First-principles data

crystal	symmetry	experimental value	functional	remark	E_form [eV/atom]
CoNiGe2Si2	R-3m, #166	-	PET-OMat-S (machine-learned potential)	-	-0.28
Sn2PbSiO8	Imm2, #44	-	DFT-LDA	doubtful: it includes the strain energy of another functional's geometry	-1.97
intermetallic Ti2Ru3Ga	P4/mmm, #123	-	MACE-MPA-0 (machine-learned potential)	-	-0.68
Mg3Hg5S6Se2	P3m1, #156	-	GGA-PBEsol	-	-0.62
BaO (barium monoxide)	P6_3/mmc, #194	BaO (Fm-3m): formation enthalpy = -556 kJ/mol	DFT-LDA	-	-2.86
SnC7Si4	P1, #1	-	GGA-PBEsol	-	0.56
hafnium titanium sulfide (HfTiS4)	C2/c, #15	-	DFT-LDA	doubtful: it includes the strain energy of another functional's geometry	-1.75
tantalum cobalt antimonide (TaCo2Sb2)	P-3m1, #164	-	RPA@r2SCAN	-	-0.03
Na2HgSnSeS3	P1, #1	-	GGA-PBEsol	-	-0.66
HgZnSeS	Cc	-	GGA-PBEsol	-	-0.47
GeSi11	P3m1, #156	-	PET-MAD-S 1.6 (machine-learned potential)	-	0.02
magnesium manganese tin germanide (Mg4Mn4Sn3Ge)	I4mm, #107	-	GGA-PBEsol	-	-0.05
L12 trinickel silicide	-	formation enthalpy = -35.5 kcal/mol (298 K)	GGA-PBEsol	-	-0.53
WReS3Se	P3m1, #156	-	HSE06+D3(BJ)	-	-0.65
intermetallic TiTa2W3	P-3m1, #164	-	GGA-PBEsol	-	-0.05
BaSr3Mg2AsP3	Cm, #8	-	mBEEF	-	-1.18
gold iridium sulfide (AuIrS2)	R-3m, #166	-	PET-OMAD-S+D3(BJ) (machine-learned potential)	-	-0.37
indium copper antimonide (InCu2Sb)	R-3m, #166	-	GGA-PBEsol	-	0.19
gold palladium tin antimonide (Au2Pd2SnSb)	I4mm, #107	-	SOGGA11	-	-0.30
KGeSb	P63mc	-	r2SCAN meta-GGA	-	-0.34
intermetallic ScPdNi4	F-43m, #216	-	r2SCAN+rVV10	-	-0.36
CaScCu2Al2	P-3m1	-	SevenNet-0 (machine-learned potential)	-	-0.37
intermetallic Ti2Al	P-62m, #189	-	PET-OMat-S (machine-learned potential)	-	-0.24
intermetallic Sc3AuGa2	P4/mmm, #123	-	MS2	doubtful: it includes the strain energy of another functional's geometry	-0.71